{"formula": "GaS monolayer, free-standing, with one top-side S point vacancy and one Pt atom", "xc": "rev-vdW-DF2 on r2SCAN+rVV10 geometries", "remark": "the same calculation in r2SCAN+rVV10 missed its lab check", "binding energy (at its deepest site, against the free atom, positive if bound) [eV]": 6.89, "energy relative to an adatom on the pristine sheet (at its deepest site) [eV]": -3.36}
{"formula": "polar orthorhombic (Pca21) Hf0.5Zr0.5O2 with Al on 12.5% of the cation sites and F on 6.25% of the anion sites", "case": "stress-free, one quasi-random Hf14Zr14Al4O60F4 cell", "xc": "r2SCAN+rVV10", "remark": "a more distorted form of the stress-free polar phase is lower", "mean static permittivity (at fixed strain)": 24.3, "static permittivity along the long axis a (at fixed strain)": 19.2, "static permittivity along b (at fixed strain)": 24.0, "static permittivity along the polar axis c (at fixed strain)": 29.7}
{"formula": "H + SnCl4 → HCl + SnCl3 (abstraction, gas phase)", "xc": "ωB97M-V//ωB97X-D3(BJ)", "Eckart tunneling factor at the highest transition state (100 °C)": 2.3, "Eckart tunneling factor at the highest transition state (200 °C)": 1.7, "Eckart tunneling factor at the highest transition state (300 °C)": 1.4, "Eckart tunneling factor at the highest transition state (400 °C)": 1.3}
{"formula": "reaction Al(acac)Cl* → AlCl* + acac* on Al-terminated θ-CuAl2(001)", "case": "acac: acetylacetonate", "xc": "harmonic transition-state theory on optB88-vdW//rev-vdW-DF2", "remark": "the same calculation in rev-vdW-DF2 missed its lab check on barriers; the surface itself rearranges; DFT didn't follow the whole path", "log10 of the forward rate constant in s⁻¹ (200 °C)": 4.5, "log10 of the forward rate constant in s⁻¹ (300 °C)": 5.9, "log10 of the forward rate constant in s⁻¹ (400 °C)": 7.0, "log10 of the backward rate constant in s⁻¹ (300 °C, per site at unit coverages)": 11.4}
{"formula": "monoclinic (P21/c) ZrO2 with Al on 6.25% of the cation sites and Ta on 6.25% of the cation sites", "case": "stress-free, one quasi-random Zr28Al2Ta2O64 cell", "xc": "r2SCAN+rVV10", "effective coordination number of O": 3.3, "mean bond length of O [Å]": 2.116}
{"formula": "dissociation of adsorbed SiClN(CH3)2 into adsorbed SiN(CH3)2 and an adsorbed Cl atom on Ni-terminated δ-Ni2Si(100) (axes b < a < c)", "xc": "harmonic transition-state theory on rev-vdW-DF2", "remark": "this method missed its lab check on barriers", "log10 of the forward rate constant in s⁻¹ (200 °C)": 9.9, "log10 of the forward rate constant in s⁻¹ (300 °C)": 10.6, "log10 of the forward rate constant in s⁻¹ (400 °C)": 11.1, "log10 of the backward rate constant in s⁻¹ (300 °C, per site at unit coverages)": 10.3}
{"formula": "beta-Ga2O3", "sg": "C2/m", "case": "Ti on Ga's site, octahedral Ga site, charge +1, no free-carrier scattering, averaged over directions", "xc": "HSE06 (partly with r2SCAN force constants) + T-matrix and Boltzmann transport", "remark": "the same calculation in r2SCAN missed its lab check on dopants that give free carriers; the defect's scattering is probably a little low; the change in the bonds probably reaches beyond the atoms calculated", "threshold defect concentration (lowering the lattice thermal conductivity at 300 K by 10%) [cm⁻³]": 2.9e+20}
{"formula": "HfZrO4", "sg": "Pc", "case": "vacancy of Zr, polar orthorhombic phase, Hf and Zr in alternate (001) planes, charge -1, spin 1/2, about C1 symmetry, nucleus: O with 2 Hf at 2.15 to 2.22 Å and 2 Zr at 2.16 to 2.32 Å, 2.48 Å from the atom with the most spin", "xc": "PBEsol on HSE06 geometries", "remark": "the state is in doubt", "isotropic ¹⁷O hyperfine coupling a [MHz]": -1.09, "axial ¹⁷O hyperfine coupling b (A∥ = a + 2b) [MHz]": -5.27, "quadrupole coupling eQVzz/h of ¹⁷O [MHz]": -1.00, "net spin on the atom (in its Voronoi cell) [electrons]": 0.032}
{"formula": "bare Si(100), with buckled dimers (p(2×2))", "case": "C atom (in C2H6N; bonded to 3 H and N; one of 2 alike) of reacted SiH3(NMe2) (split into SiH3 (on Si) and C2H6N (on Si)), coverage 0.85 per nm²", "xc": "r2SCAN ΔSCF on r2SCAN+rVV10 geometries", "remark": "its lab check passed, but had no case like this; other products may be lower", "core-level C 1s binding energy (from the vacuum level of the adsorbate-free surface, calibrated to one measured line) [eV]": 290.56}
{"formula": "out-diffusion of fluorine at the C54-TiSi2(111) surface with Si termination", "case": "axes a < b < c, the most weakly bound atom of an adsorbed layer of 10.3 F atoms/nm² (7 per cell), with the others left on the surface, from its most stable site 2.15 to 4.3 Å deep to that up to 2.15 Å deep", "xc": "BEEF-vdW + harmonic transition-state theory on rescaled rev-vdW-DF2 geometries and vibrations", "remark": "not checked against measurements; the clean surface is partly reconstructed; the layer reconstructs the surface, and other reconstructions may be lower; metastable, as a structure with a displaced host atom lies lower; the saddle leads to a state with a displaced host atom", "log10 of the rate constant in s⁻¹ (200 °C)": 11.0, "log10 of the rate constant in s⁻¹ (300 °C)": 11.4, "log10 of the rate constant in s⁻¹ (400 °C)": 11.6}
{"formula": "β-Si3N4(0001) (NH2: 6.0 nm⁻², NH: 6.0 nm⁻²)", "case": "gain peak (mostly the N-H stretch of hydrogen-bonded NH bonded to two Si) in the infrared difference spectrum (after less before, reacting groups only, field normal to the surface, 20 cm-1 line width) of the step N-H* + SiH3(NiPr2) → N-SiH3* + HNiPr2, cell covering 1.5 square nanometres", "xc": "r2SCAN+rVV10", "remark": "such values missed their lab check in r2SCAN+rVV10; the product may have lower forms", "harmonic wavenumber [cm-1]": 3403}
{"formula": "Ir", "sg": "Fm-3m", "case": "Ti-N pair (Ti on Ir's site and interstitial N), 108-site supercell, 3.22 Å apart, sharing 2 host neighbours, N beside 4 Ir", "xc": "r²SCAN", "shortest N-Ir distance [Å]": 1.90}
{"formula": "zinc blende AlN doped with 2.08% B on the cation sites", "case": "cell and ions relaxed to zero stress, single Al47BN48 SQS cell", "xc": "HSE06 on r2SCAN+rVV10 geometries", "remark": "this method missed its lab check", "computed band gap (counting any defect levels) [eV]": 4.52}
{"formula": "a Si vacancy near the interface of pseudomorphic Si0.75Ge0.25 on Si(001)", "case": "2.1 Å into the Si0.75Ge0.25 from interface 1, at a site bonded to 4 Si, Fermi level at the VBM of Si0.75Ge0.25, against Si", "xc": "r²SCAN", "remark": "one site in one model; not checked against measurements", "formation energy (charge -1) [eV]": 4.11, "formation energy (charge -2) [eV]": 4.51}
{"formula": "6-atom ruthenium nucleus on the clean ZrN(100) surface", "case": "most stable isomer lying flat on the surface", "xc": "r2SCAN+rVV10", "remark": "the flat form isn't level", "shortest Ru-Ru distance within the cluster [Å]": 2.36, "shortest distance to a surface N atom [Å]": 1.96, "net Bader charge on the cluster [e]": -2.68, "net Hirshfeld spin moment on the cluster [μB]": 1.9, "adhesion energy against the free cluster frozen in this shape (positive if bound) [eV]": 18.24}
{"formula": "TaN", "sg": "P-6m2, #187", "case": "freestanding [2-1-10]-oriented nanowire, 0.75 nm in diameter,, modeled as a periodic Ta6N6 cell of 12 atoms", "xc": "r²SCAN", "remark": "this method missed its lab check on elements' work functions; magnetic here, unlike the bulk, perhaps spuriously", "work function [eV]": 4.58}
{"formula": "S substituting for Al at the coincidence interface of Al-terminated θ-CuAl2(001) with two sheets of graphene", "case": "1.08 nm² per solute atom, 3:20 coincidence of surface unit cells, 15° in-plane rotation, strain in graphene of 3.5% and -0.4%", "xc": "r2SCAN+rVV10", "remark": "not checked against measurements; an idealized interface, with no sites tried inside the graphene", "free-surface segregation energy from a substitutional site in bulk CuAl2 (negative if bound) (solute on the CuAl2 fracture surface) [eV]": -1.84}
{"formula": "a shorted capacitor of wurtzite AlN (0001) between Ta(111) electrodes", "case": "8 cation planes thick, bcc Ta strained to fit the film, abrupt single-domain model, at the interface that the polarization points away from", "xc": "r2SCAN+rVV10", "remark": "not checked against measurements; an electrode reconstructed", "distance from the film's outermost cations to the electrode's first plane [Å]": 2.47, "buckling of the electrode's first plane [Å]": 0.03, "Bader charge of the nearer half of the electrode [e/nm²]": 4.37, "mean Bader charge of the film's outermost N [e]": -2.22, "greatest height of the film's N beyond its outermost cations [Å]": 0.71}
{"formula": "reaction TaH3Cp2* + H* → TaH3(Cp)* + CpH* on Si-terminated TaSi2(10-12)", "xc": "rev-vdW-DF2", "remark": "this method missed its lab check; a lower path, on which other bonds change too, may exist; only an estimate, as no saddle converged; further bonds break past the saddle", "activation barrier from the separately adsorbed reactants [eV]": 1.65}
{"formula": "polar orthorhombic ZrO2 with Ce substituting for 6.25% of the cations", "case": "uniform cation-plane-crossing switching path through Pbcm (oxygen crosses), (111) film, ε_biax = 0%, one quasirandom Zr30Ce2O64 cell", "xc": "r2SCAN+rVV10", "volume per cation site (at the transition state) [Å³]": 33.77, "computed band gap (at the transition state) [eV]": 2.41}
{"formula": "InAs:Zn (F-43m, N_Zn = 5.6×10²⁰ cm⁻³, 3.12% of In sites)", "case": "periodic neutral dopants, pristine r2SCAN+rVV10 cell", "xc": "r²SCAN", "remark": "the same calculation in HSE06 missed its lab check", "change from spin-orbit coupling in the optical effective mass (undoped host with as many holes in rigid bands) [%]": 24}
{"formula": "reaction Rh(cod)Cp(g) + 1/4 CH3CH2OH(g) → Rh(s) + cod(g) + CpH(g) + 1/4 CH2CO(g)", "case": "cod: 1,5-cyclooctadiene", "xc": "ωB97M-V with measured sublimation enthalpies", "remark": "this method missed its lab check", "reaction enthalpy at 298 K [eV]": 0.29}
{"formula": "vanadium on Mo's site beside O on S's site in free-standing monolayer 2H-MoS2", "xc": "r2SCAN+rVV10", "most stable charge with Fermi level in mid gap [e]": -1}
{"formula": "amorphous InZnO_x (In/Zn = 5/1)", "case": "O atom (bonded to 3 In; 3.65 Å from the defect) at interstitial H (charge -1; as a hydroxyl; nearest metals In at 2.6 Å, In at 2.7 Å, In at 2.8 Å, In at 2.9 Å and In at 2.9 Å)", "xc": "HSE06 on r2SCAN geometries", "remark": "such values missed their lab check; a learned potential made the glass; it may ionize in a larger cell; metals trap two of the electrons, and in HSE06 such forms are almost never as stable as charge +1; includes a lasting rearrangement of the glass", "quadrupole coupling C_Q of ¹⁷O [MHz]": 6.47}
{"formula": "2H-WSe2", "sg": "P6_3/mmc, #194", "case": "Ru atom occupying a W lattice site (RuW)", "xc": "HSE06", "zero phonon line (electron capture at charge +1) [eV]": 1.05, "relaxation energy (electron capture at charge +1) [eV]": 0.19, "mean phonon energy (electron capture at charge +1) [meV]": 17, "lower bound on the Huang Rhys factor (electron capture at charge +1)": 11.2, "classical barrier to nonradiative capture (electron capture at charge +1) [eV]": 0.97, "emission peak if radiative (electron capture at charge +1) [eV]": 0.86}
{"formula": "the aqueous oxidation of the Ge-Ge bond of Ge(GeH3)3-GeH3 (a cluster model of germanium) by HO2⁻", "case": "3 further explicit waters, etchant at 1 mol/L, an alternative to the lowest path found, one-step oxidation", "xc": "PBE0-D3(BJ)/SMD//B3LYP-D4", "remark": "this method missed its lab check; ωB97M-V's barriers for Ge and SiGe are far above those from measured etch rates", "Gibbs energy barrier at 25 °C (largest rise from the reactants or any minimum reached first) [kJ/mol]": 107.5}
{"formula": "B2H6 adsorbed on the clean InP(110) surface", "case": "not dissociated, surface concentration 0.68E14 cm-2", "xc": "HSE06-D3//r2SCAN+rVV10", "remark": "the same calculation in r2SCAN+rVV10 missed its lab check", "adsorption energy (negative if bound) [eV]": -0.46}
{"formula": "bare rutile TiO2(110)", "case": "etch step Cl2(g) → Cl (on 1 O) + Cl (on 1 Ti) (Cl2 breaking its Cl-Cl bond), 1.15 nm² cell", "xc": "ωB97M-V//r2SCAN+rVV10", "remark": "not checked against measurements; sensitive to the slab's thickness", "adsorption energy before reaction (negative if bound) [eV]": -0.59, "reaction energy (from the separated reactants to the product) [eV]": -0.71}
{"formula": "pristine Mo(110)", "case": "ordered monolayer of the thiol C2H6S (R-SH → RS* + ½ H2, R = ethyl), surface density 4.09 molecules per nm², 2 in each cell", "xc": "r2SCAN+rVV10 on rev-vdW-DF2 geometries", "remark": "not checked against measurements", "reaction energy per molecule (from the uncoated surface and the gas, negative if favourable) [eV]": -2.75, "work function of the uncoated surface [eV]": 4.77}
{"formula": "the aqueous cleavage of the Si-H bond of Si(SiH3)3-H (a cluster model of silicon) by F⁻", "case": "3 further explicit waters, etchant at 1 mol/L, direct path with no adduct", "xc": "ωB97M-V/SMD//B3LYP-D4", "remark": "this method missed its lab check", "electronic energy of the reactant complex relative to the separated reactants [kJ/mol]": -32.9, "electronic energy of the transition state relative to the separated reactants (Si-F forms, Si-H breaks and H transfer) [kJ/mol]": 83.6, "electronic energy of the product complex relative to the separated reactants [kJ/mol]": -39.3}
{"formula": "*CH3O → *CH3 + *O on the Al/Rh-terminated RhAl(110) facet", "xc": "rev-vdW-DF2", "C-O distance in the transition state (breaking bond) [Å]": 1.96, "magnitude of the transition state's imaginary frequency (rigid slab) [cm-1]": 539, "net Bader charge on the adsorbate in the transition state [e]": -1.21, "zero-point correction to the forward barrier [eV]": -0.13}
{"formula": "conversion of an adsorbed C6 ring into an adsorbed C6 chain on the Al termination of RuAl(100)", "case": "chain-C6: a chain of bare carbon atoms, ring-C6: a ring of bare carbon atoms", "xc": "optB88-vdW//rev-vdW-DF2", "remark": "not checked against measurements", "reaction energy (each species adsorbed separately) [eV]": -1.85}